compound; space group; system; theory; remark; γ_surf [J m-2]
Au5Zn; R32; (11-20) face; DFT-r2SCAN; -; 0.85
AgKMgO4Sn; P2_1/c; (100) face; r2SCAN+rVV10; -; 0.96
BeGeP2; I-42d; (102) face; DFT-r2SCAN; -; 1.18
Sb(N3)3; P-1; (01-1) surface; r2SCAN+rVV10; -; 0.22
O48Sn15TaTcZr7; P1; (01-1) face; DFT-r2SCAN; -; 1.15
GeNi2; P6_3/mmc; (10-13) face, treated as non-magnetic; DFT-r2SCAN; -; 1.57
Ni2ZnGe3; Pn-3m; (110) surface, no spin; DFT-r2SCAN; -; 1.18
LaAcCoAlO6; P21/m; (012) surface, no spin; DFT-r2SCAN; -; 1.74
Ag2AuGa6Li3O12; C2/m; (201) face; DFT-r2SCAN; may be polar; 1.10
ordered RbCdBr0.5Cl2.5; Pmc2_1; (101) face; r2SCAN+rVV10; -; 0.38
C2Cd3O6; R-3c; (10-14) face; DFT-r2SCAN; perhaps lowered by a distortion; 0.21
IrPt2Zr; P4/mmm; (212) face; DFT-PBEsol; -; 2.64